Calculated properties

Task: estimate the HSE06 (partly with r2SCAN force constants) + 3- and 4-phonon and isotope scattering result for zinc-blende GeSi [F-43m] (ordered model) (remark: not checked against measurements; the real, disordered material conducts heat much less well).
Answer: mean phonon relaxation rate 1/τ (T = 300 K, f = 0.5 THz) 0.78 ns⁻¹, mean phonon relaxation rate 1/τ (T = 300 K, f = 1 THz) 1.8 ns⁻¹, mean phonon relaxation rate 1/τ (T = 300 K, f = 1.5 THz) 2.8 ns⁻¹, mean phonon relaxation rate 1/τ (T = 300 K, f = 2 THz) 3.7 ns⁻¹, mean phonon relaxation rate 1/τ (T = 300 K, f = 3 THz) 22 ns⁻¹ and mean phonon relaxation rate 1/τ (T = 300 K, f = 4 THz) 30 ns⁻¹

Q: What does LAK on r2SCAN geometries give for an O atom (neighbours Ga at 1.82 Å (which has 4 O), In at 2.10 Å (3 O), In at 2.13 Å (5 O); 2.24 Å from the defect) at an O vacancy holding one H (charge -1; as H on metal; the missing O was bonded to 2 In and 1 Ga; nearest metals Ga at 1.7 Å, In at 2.3 Å, In at 2.4 Å, Ga at 3.1 Å and In at 3.2 Å) in amorphous In-Ga oxide (In:Ga = 1:1) (remark: such values missed their lab check; a learned potential made the glass; metals trap two of the electrons, and in HSE06 such forms are almost never as stable as charge +1)?
A: The oxygen-17 quadrupolar coupling C_Q is 4.34 MHz and the electric field gradient asymmetry parameter is 0.28.

Task: estimate the r2SCAN result for h-BN-like bulk AlN (layers kept flat) with 16.7 cat.% B overall and alternating B-containing and B-free basal planes (fully relaxed Al40B8N48 supercell) (remark: not checked against measurements).
Answer: a-axis lattice constant 3.204 angstrom and unit-cell dimension along the c axis 4.238 angstrom

Q: What does rev-vdW-DF2 give for MoOCl3 adsorbed on the O-precovered (12.1 nm⁻²), Si-terminated (112) surface of tetragonal MoSi2 (periodic surface cell of 1.24 square nanometres) (remark: the surface itself rearranges; it may split as it lands; the layer has a lower arrangement that the search missed; may include a further rebuilding of the surface)?
A: The smallest bond length between Cl of the adsorbate and Si of the surface is 2.51 angstrom, the longest Mo-Cl bond length in the adsorbate is 2.35 angstrom and the Mo–O bond length in the adsorbate is 1.67 angstrom.

Task: estimate the r2SCAN+rVV10 result for a substrate-free film of 6 cation layers cut parallel to (10-10) from a wurtzite-type ZnO crystal (P63mc) (under +2% biaxial strain, clean surfaces) (remark: not checked against measurements).
Answer: mean cation q_Bader (cation layer 1 from the surface, two-face average) 1.25 e, mean cation q_Bader (cation layer 2 from the surface, two-face average) 1.26 e and mean cation q_Bader (cation layer 3 from the surface, two-face average) 1.26 e

Task: estimate the PBEsol at r2SCAN's lattice result for As on Ga's site next to Be on Ga's site in zinc-blende GaAs [F-43m] (charge -1, Cs symmetry, local vibrational mode: the 2nd highest of 3).
Answer: ω_harm (64-site cell, 1 k-point) 499 cm⁻¹

Task: estimate the r2SCAN+rVV10 result for the band of the antisymmetric deformation of CH3 bonded to N (4 modes per cell) at the reacting site after the step N-H* + SiMe2(NMe2)2 → N-SiMe2(NMe2)* + HNMe2 on β-Si3N4(0001) functionalized with NH2 at 6.0/nm² and NH at 6.0/nm² (slab model with a cell area of 1.5 nm²) (remark: not checked against measurements; the product may have lower forms).
Answer: infrared band strength per cell for out-of-plane polarisation 19 km/mol

Q: What does HSE06 ΔSCF on r2SCAN+rVV10 geometries give for a surface O atom (bonded to 3 Zr; 2.5 Å below the surface's top heavy atom; one of 3 alike) of bare, unpassivated (-111) surface of the monoclinic polymorph of ZrO2 (remark: its lab check passed, but had no case like this)?
A: The O 1s ionization potential (IP, relative to vacuum, aligned to one experimental line) is 534.97 eV and the binding energy offset of the oxygen 1s photoemission peak from the substrate's own peak is -0.21 eV.

Task: estimate the HSE06 on r2SCAN+rVV10 geometries result for layered hexagonal (held flat) AlN with Sc on 37.5% of the cation sites (stress-free, one quasi-random Al30Sc18N48 cell) (remark: this method missed its lab check).
Answer: theoretical energy band gap (counting any defect levels) 2.69 eV

Q: What does a collision-limit estimate on ωB97M(2)//PBE0-D3(BJ) give for the gas-phase reaction Cu(acac)(OH2) → Cu(acac) + H2O (acac: acetylacetonato) (remark: not checked against measurements)?
A: The upper bound on log10(k∞/s⁻¹) at 200 °C is 8.7, the upper bound on log10(k∞/s⁻¹) at 300 °C is 10.0 and the upper bound on log10(k∞/s⁻¹) at 400 °C is 11.0.

Task: estimate the PBEsol result for polar orthorhombic (Pca21) HfO2 with Al on 6.25% of the cation sites and compensating vacancies on 1.56% of the O sites (clamped to the polar phase's (001) plane at +2% biaxial strain, in its own lowest orientation, one quasi-random Hf30Al2O63 cell) (remark: not checked against measurements).
Answer: energy relative to the polar o-phase (Pca2_1) film -12.5 meV per formula unit

Task: estimate the PBE0-D3(BJ) on r2SCAN+rVV10 geometries result for the reaction Si-Si + H2O → Si-OH + H-Si of one molecule with one Si-Si bond in hydrogenated amorphous silicon, with 10% H (modelled as H12Si108) (at one 2.43 Å bond picked for a low transition state and for a low product, with the attacked Si bonded to 4 Si, and the leaving Si to 4 Si at angles of 62°, 91° and 119° to the bond) (remark: a learned potential made the glass; the highest of 2 saddles).
Answer: theoretical transition-state band gap at Γ 1.40 eV